First-principles data

Formula; Symmetry; Case; Method; Bond length N-O (at the defect) [Å]; Mean distance from Al to 2 O neighbours (for the defect's Al) [Å]; Net spin moment [μB]
HfZrO4; Pc; Al on Hf's site next to N on O's site, polar orthorhombic phase, Hf and Zr in alternate (001) planes, charge +1, at a 3-fold site of O, C1 symmetry; DFT (r2SCAN); 1.421; 1.832; 1